DFT results

## monoclinic ZrO2, Au_Zr, 1 out of 8
DFT-HSE06 results
cell length a: 5.138 angstrom
unit-cell parameter b: 5.185 angstrom
unit-cell parameter c: 5.341 angstrom
⟨dNN⟩ (dopant site, 7-fold coordination): 2.216 angstrom
per-atom volume change ΔV/V0: 0.343 %